Crystal  Space group  System  Method  Remark  Result
sodium gold selenide NaAuSe  Cmcm, orthorhombic  -  LDA  doubtful: it relaxed to a cell whose proportions differ from the given one's by over 8%  mean atomic volume 22.7 Å³ per atom
lanthanum palladium boride LaPd3B  Pm-3m, cubic  at the lattice parameters of YbPd3B  PBEsol  doubtful  electronic density of states near the Fermi level (within about 0.2 eV) 0.882 states/eV per atom
CrGa intermetallic  Pm-3m, cubic  -  r2SCAN  -  bulk elastic modulus 97 GPa
chromium vanadium fluoride CrVF6  R-3, rhombohedral  -  r2SCAN  -  formation enthalpy -3.18 eV atom⁻¹
H2GaCl5  P1  -  rev-vdW-DF2  -  mean atomic volume 22.8 Å³ per atom
C10H10Cl2CdN6O2  P-1, triclinic  -  r²SCAN+D3(BJ)-ATM  doubtful  me* 4.28 m0
Mg2AgAlTe4  I-42m  -1.5% biaxial strain in the (100) plane  r2SCAN  -  mean atomic volume 31.8 Å³ per atom
ordered CsK0.5Rb0.5S3  Cm, monoclinic  -  PBEsol  -  polycrystalline transverse sound velocity 1.624 km/s; Debye temperature derived from elastic moduli 172.8 K